Computed values

compound, symmetry, system, method, remark, substitution energy E_sub [eV]
ordered Cd₀.₅Zn₀.₅S, Pmm2, "phosphorus replacing sulfur (next to 4 Cd), 1 of 12 replaced", HSE06, doubtful: it includes the strain energy of another functional's geometry, 2.79
Zr₂HfScN, P2/m, "bismuth replacing scandium, 1 of 6 replaced", rev-vdW-DF2, doubtful: it includes the strain energy of another functional's geometry, 0.12
Al₇Ni, Fm3̄m, "cobalt replacing nickel, 1 of 4 replaced", r²SCAN, -, 0.49
AuNi₃YB, P3̄1m, "selenium replacing boron, 1 of 6 replaced", optB88-vdW, doubtful: it includes the strain energy of another functional's geometry, 2.07
PtIrScMg, P4mm, "zinc replacing magnesium, 1 of 8 replaced", PBEsol, -, 0.41
cubic perovskite NbBaO₃, -, "germanium replacing niobium, 1 of 8 replaced", PBEsol, doubtful, 4.06
ordered Cd₀.₆₂₅Zn₀.₃₇₅S₀.₈₇₅Se₀.₁₂₅, P3m1, "chlorine replacing sulfur (site 5 of 7), 1 of 21 replaced", PBEsol, -, 0.94
GeI₂, P6₃mc, "lead replacing germanium, 1 of 8 replaced", HSE06, doubtful: it includes the strain energy of another functional's geometry, -1.06
baddeleyite (ZrO₂), -, "rhodium replacing zirconium, 1 of 8 replaced", TM, doubtful: it includes the strain energy of another functional's geometry, 9.59
Ga5AlNP5, Pm, "In substituting for Ga (site 4 of 5), 1 in 10", PBEsol, -, 0.62
Ni3Sn, I4/mmm, "Pb substituting for Sn, 1 in 8", HSE06, -, 1.20
Sc₄C₃, I4̄3d, "sodium replacing scandium, 1 of 16 replaced", r²SCAN, doubtful, 4.36
Ti3MoSi4, Pmmm, "Ta substituting for Mo, 1 in 4", PBEsol, -, -0.24
CdHgSe2, P1, "Al substituting for Hg (site 1 of 2), 1 in 8", HSE06, -, -0.85
cubic In₂O₃, -, "yttrium replacing indium (site 2 of 2), 1 of 16 replaced", SevenNet-0 (machine-learned potential), -, -4.77
La2ScRh4Ge3, C222, "Sb substituting for Ge (8-fold site), 1 in 9", PBEsol, -, -0.23